Computed values

gas-phase dissociative ionization e⁻ + SiH2(NsBu2) → SiH2 + NsBu2⁺ (rearranged) + 2 e⁻ by r2SCAN-D4//ωB97X-D3(BJ) (remark: not checked against measurements) -> thermodynamic threshold (T = 0 K) 7.62 eV
ionizing collision of an electron with a free AlHBr$_{2}$ molecule producing AlHBr + Br⁺ + 2e by B2GP-PLYP-D3(BJ)//ωB97X-D3(BJ) (remark: not checked against measurements) -> thermodynamic threshold (T = 0 K) 15.94 eV